DFT results

Calculations on an amorphous HfO2 surface with an initial OH density of 6.7 nm⁻², after uptake of 6.7 HCl nm⁻² (1.20 nm² cell) with r2SCAN+rVV10 (remark: a rebuilt layer, which a real surface needn't reach; from a provisional projection; one patch of a glass that a learned potential made) yield a ⟨ICOHP⟩ of intact Hf–O back bonds, before modification, surface Hf sites taking up 1 added Cl of -4.23 eV.
Calculations on MoO2Cl2 on the 2×1 reconstructed Si(100) surface terminated by one Br per dimer atom (coverage 0.85 per nm², intact) with r2SCAN+rVV10 (remark: not checked against measurements; at best metastable, as a reacted form is lower in r2SCAN+rVV10) yield a ΔE_ads (negative means binding) of -0.34 eV.